First-principles data

CuAgRhI6 in R3 by DFT (LDA) (remark: doubtful: it includes the strain energy of another functional's geometry) => formation energy -0.50 eV/atom
Mg3La3Au2In in P-62m by MS-B86bl (remark: doubtful: it includes the strain energy of another functional's geometry) => formation energy -0.60 eV/atom
CaZnIn in P-62m, no. 189 by vdW-DF2 (remark: doubtful: it includes the strain energy of another functional's geometry) => formation energy -0.27 eV/atom
CuGeP$_2$ in I-42d, no. 122 by DFT-PBEsol => formation energy -0.06 eV/atom
BaZn$_2$Ga$_5$ in Immm, no. 71 by DFT-r2SCAN => formation energy -0.25 eV/atom
TiTaNi$_2$Si$_2$ in Amm2, no. 38 by DFT (LDA) (remark: doubtful: it includes the strain energy of another functional's geometry) => formation energy -0.43 eV/atom
IrAgPtNiAl$_4$ in Amm2, no. 38 by DFT-r2SCAN => formation energy -0.65 eV/atom
AgTaS3 in Cmcm by DFT (LDA) (remark: doubtful: it includes the strain energy of another functional's geometry) => formation energy -0.95 eV/atom
ordered Mg$_{0.5}$Cd$_{0.25}$Hg$_{0.25}$Se in Cm, no. 8 by DFT-r2SCAN => formation energy -0.98 eV/atom
Ge$_2$Si in P2$_1$, no. 4 by DFT-PBEsol => formation energy 0.13 eV/atom
Nb$_2$CoIr$_5$ in I4/mmm, no. 139 by PET-OMat-S (machine-learned potential) => formation energy -0.51 eV/atom
Ti$_3$Al in Pmmn, no. 59 by r²SCAN+rVV10 (remark: doubtful: it includes the strain energy of another functional's geometry) => formation energy -0.29 eV/atom; vs measured: Ti3Al (ε): formation enthalpy = -110 kJ/mol, or -0.286 eV/atom